Calculated properties

tetragonal AlRh3 (I4/mmm, #139) / DFT (r2SCAN) / product of resistivity and electron mean free path in the ab plane: 17.62 10⁻¹⁶ Ω m² / c-axis resistivity scaling figure of merit (ρ0λ): 17.20 10⁻¹⁶ Ω m²
TaRu (P4/nmm) / DFT-PBEsol / product of resistivity and electron mean free path in the ab plane: 7.808 10⁻¹⁶ Ω m² / c-axis resistivity scaling figure of merit (ρ0λ): 17.37 10⁻¹⁶ Ω m²
Zr2PdN (R3m), on the lattice of Ti2PdN / DFT-PBEsol / product of resistivity and electron mean free path in the ab plane: 11.04 10⁻¹⁶ Ω m² / c-axis resistivity scaling figure of merit (ρ0λ): 44.31 10⁻¹⁶ Ω m²
tetragonal MoV2 (I4/mmm, #139) / DFT-PBEsol / product of resistivity and electron mean free path in the ab plane: 4.770 10⁻¹⁶ Ω m² / c-axis resistivity scaling figure of merit (ρ0λ): 5.485 10⁻¹⁶ Ω m²
tetragonal VTaSi2As2 (P4mm, #99) / DFT-PBEsol / product of resistivity and electron mean free path in the ab plane: 44.96 10⁻¹⁶ Ω m² / c-axis resistivity scaling figure of merit (ρ0λ): 38.15 10⁻¹⁶ Ω m² / isotropic Poisson ratio (VRH): 0.226 / polycrystalline P-wave velocity: 6.228 km/s / polycrystalline transverse sound velocity: 3.704 km/s / elastic Debye temperature θD: 496.1 K
tetragonal CuWTi (P4/nmm, #129) / DFT-PBEsol / product of resistivity and electron mean free path in the ab plane: 9.595 10⁻¹⁶ Ω m² / c-axis resistivity scaling figure of merit (ρ0λ): 16.83 10⁻¹⁶ Ω m² / isotropic Poisson ratio (VRH): 0.298 / polycrystalline P-wave velocity: 5.297 km/s / polycrystalline transverse sound velocity: 2.841 km/s / elastic Debye temperature θD: 389.0 K
hexagonal InPd5 (P-6m2, #187) / DFT-PBEsol / product of resistivity and electron mean free path in the ab plane: 8.659 10⁻¹⁶ Ω m² / c-axis resistivity scaling figure of merit (ρ0λ): 16.05 10⁻¹⁶ Ω m² / isotropic Poisson ratio (VRH): 0.401 / polycrystalline P-wave velocity: 4.329 km/s / polycrystalline transverse sound velocity: 1.761 km/s / elastic Debye temperature θD: 237.7 K
tetragonal Rh3WTi2 (P4/mmm, #123) / DFT-PBEsol / product of resistivity and electron mean free path in the ab plane: 6.551 10⁻¹⁶ Ω m² / c-axis resistivity scaling figure of merit (ρ0λ): 7.362 10⁻¹⁶ Ω m² / isotropic Poisson ratio (VRH): 0.348 / polycrystalline P-wave velocity: 5.587 km/s / polycrystalline transverse sound velocity: 2.699 km/s / elastic Debye temperature θD: 371.4 K
hexagonal PdBaP (P63/mmc, #194) / DFT-PBEsol / product of resistivity and electron mean free path in the ab plane: 11.23 10⁻¹⁶ Ω m² / isotropic Poisson ratio (VRH): 0.325 / polycrystalline P-wave velocity: 4.244 km/s / polycrystalline transverse sound velocity: 2.162 km/s / elastic Debye temperature θD: 251.8 K
ScTe (P4/nmm) / DFT-PBEsol / product of resistivity and electron mean free path in the ab plane: 13.34 10⁻¹⁶ Ω m² / c-axis resistivity scaling figure of merit (ρ0λ): 41.04 10⁻¹⁶ Ω m² / ΔE relative to the NiAs-type structure: 42.53 meV per atom
tetragonal Ni2NbSi2 (I4/mmm, #139) / DFT-PBEsol / product of resistivity and electron mean free path in the ab plane: 16.18 10⁻¹⁶ Ω m² / c-axis resistivity scaling figure of merit (ρ0λ): 11.04 10⁻¹⁶ Ω m² / isotropic Poisson ratio (VRH): 0.317 / polycrystalline P-wave velocity: 6.824 km/s / polycrystalline transverse sound velocity: 3.532 km/s / elastic Debye temperature θD: 505.0 K
tetragonal Ta2SiP3 (P-4m2, #115) / DFT-PBEsol / product of resistivity and electron mean free path in the ab plane: 17.34 10⁻¹⁶ Ω m² / c-axis resistivity scaling figure of merit (ρ0λ): 43.44 10⁻¹⁶ Ω m² / isotropic Poisson ratio (VRH): 0.273 / polycrystalline P-wave velocity: 5.902 km/s / polycrystalline transverse sound velocity: 3.297 km/s / elastic Debye temperature θD: 446.3 K
hexagonal LaBa (P-6m2, #187) / DFT-PBEsol / product of resistivity and electron mean free path in the ab plane: 13.45 10⁻¹⁶ Ω m² / c-axis resistivity scaling figure of merit (ρ0λ): 11.08 10⁻¹⁶ Ω m² / isotropic Poisson ratio (VRH): 0.280 / polycrystalline P-wave velocity: 2.233 km/s / polycrystalline transverse sound velocity: 1.234 km/s / elastic Debye temperature θD: 117.5 K
tetragonal CuIr (P4/nmm, #129), lattice parameters set to AgCu values / DFT (r2SCAN) / product of resistivity and electron mean free path in the ab plane: 10.67 10⁻¹⁶ Ω m² / c-axis resistivity scaling figure of merit (ρ0λ): 14.08 10⁻¹⁶ Ω m²
rhombohedral ZnNiLaSi (R3m, #160), lattice parameters set to LaNiZnAl values / DFT-PBEsol / product of resistivity and electron mean free path in the ab plane: 12.62 10⁻¹⁶ Ω m² / c-axis resistivity scaling figure of merit (ρ0λ): 15.24 10⁻¹⁶ Ω m²
Zr2NbRh (P4/mmm), on the lattice of Zr2NbAu / DFT-PBEsol / product of resistivity and electron mean free path in the ab plane: 7.728 10⁻¹⁶ Ω m² / c-axis resistivity scaling figure of merit (ρ0λ): 10.29 10⁻¹⁶ Ω m²
tetragonal ZnV3 (P4/mmm, #123) / DFT (r2SCAN) / product of resistivity and electron mean free path in the ab plane: 7.683 10⁻¹⁶ Ω m² / c-axis resistivity scaling figure of merit (ρ0λ): 13.23 10⁻¹⁶ Ω m²
tetragonal ScCaSe2 (P4/mmm, #123), lattice parameters set to CaYSe2 values / DFT (r2SCAN) / product of resistivity and electron mean free path in the ab plane: 18.19 10⁻¹⁶ Ω m² / c-axis resistivity scaling figure of merit (ρ0λ): 19.94 10⁻¹⁶ Ω m²
rhombohedral Ga2CuLa (R-3m, #166) / DFT (r2SCAN) / product of resistivity and electron mean free path in the ab plane: 13.18 10⁻¹⁶ Ω m² / c-axis resistivity scaling figure of merit (ρ0λ): 21.18 10⁻¹⁶ Ω m²
tetragonal ZnRhPtTi (I-4m2, #119) / DFT-PBEsol (remark: doubtful: two programs disagree under PBEsol) / product of resistivity and electron mean free path in the ab plane: 35.85 10⁻¹⁶ Ω m²
NiCuAl2 (P-6m2) / SOGGA11 / product of resistivity and electron mean free path in the ab plane: 10.70 10⁻¹⁶ Ω m² / c-axis resistivity scaling figure of merit (ρ0λ): 10.16 10⁻¹⁶ Ω m²
LaNiSn (P4/nmm) / DFT-PBEsol / product of resistivity and electron mean free path in the ab plane: 12.56 10⁻¹⁶ Ω m² / c-axis resistivity scaling figure of merit (ρ0λ): 19.52 10⁻¹⁶ Ω m² / isotropic Poisson ratio (VRH): 0.401
Ni2GaAl (P4/mmm) / DFT-PBEsol / product of resistivity and electron mean free path in the ab plane: 7.118 10⁻¹⁶ Ω m² / c-axis resistivity scaling figure of merit (ρ0λ): 7.589 10⁻¹⁶ Ω m² / ΔE relative to Fm-3m: 0.42 meV per atom
tetragonal AuCa2Sr (P4mm, #99) / DFT (r2SCAN) / product of resistivity and electron mean free path in the ab plane: 18.48 10⁻¹⁶ Ω m² / c-axis resistivity scaling figure of merit (ρ0λ): 20.32 10⁻¹⁶ Ω m²
tetragonal Pt3W (P4/mmm, #123) / DFT (r2SCAN) / product of resistivity and electron mean free path in the ab plane: 5.569 10⁻¹⁶ Ω m² / c-axis resistivity scaling figure of merit (ρ0λ): 11.94 10⁻¹⁶ Ω m²
tetragonal Sn2NiCaGe (I4mm, #107) / DFT-PBEsol / product of resistivity and electron mean free path in the ab plane: 21.38 10⁻¹⁶ Ω m² / c-axis resistivity scaling figure of merit (ρ0λ): 20.70 10⁻¹⁶ Ω m² / isotropic Poisson ratio (VRH): 0.337 / polycrystalline P-wave velocity: 4.146 km/s / polycrystalline transverse sound velocity: 2.053 km/s / elastic Debye temperature θD: 247.3 K
rhombohedral SnCdTe2 (R-3m, #166), lattice parameters set to MgSnTe2 values / DFT-PBEsol / product of resistivity and electron mean free path in the ab plane: 27.86 10⁻¹⁶ Ω m² / c-axis resistivity scaling figure of merit (ρ0λ): 26.93 10⁻¹⁶ Ω m²
trigonal Pt2Ir (P-3m1, #164) / BEEF-vdW / product of resistivity and electron mean free path in the ab plane: 4.499 10⁻¹⁶ Ω m² / c-axis resistivity scaling figure of merit (ρ0λ): 4.548 10⁻¹⁶ Ω m²
tetragonal SnZrHf (I4mm, #107), lattice parameters set to HfNbSn values / DFT-PBEsol / product of resistivity and electron mean free path in the ab plane: 30.21 10⁻¹⁶ Ω m² / c-axis resistivity scaling figure of merit (ρ0λ): 14.24 10⁻¹⁶ Ω m²
tetragonal MgGa2ZnBa (I-4m2, #119) / DFT-PBEsol / product of resistivity and electron mean free path in the ab plane: 16.88 10⁻¹⁶ Ω m² / c-axis resistivity scaling figure of merit (ρ0λ): 13.77 10⁻¹⁶ Ω m² / isotropic Poisson ratio (VRH): 0.224 / polycrystalline P-wave velocity: 4.126 km/s / polycrystalline transverse sound velocity: 2.462 km/s / elastic Debye temperature θD: 285.4 K
tetragonal ordered Hf0.5Zr0.5Zn (P4mm, #99) / DFT (r2SCAN) / product of resistivity and electron mean free path in the ab plane: 10.33 10⁻¹⁶ Ω m² / c-axis resistivity scaling figure of merit (ρ0λ): 26.68 10⁻¹⁶ Ω m²
tetragonal PtYP2 (I-4m2, #119) / SOGGA11 / product of resistivity and electron mean free path in the ab plane: 18.77 10⁻¹⁶ Ω m² / c-axis resistivity scaling figure of merit (ρ0λ): 13.85 10⁻¹⁶ Ω m²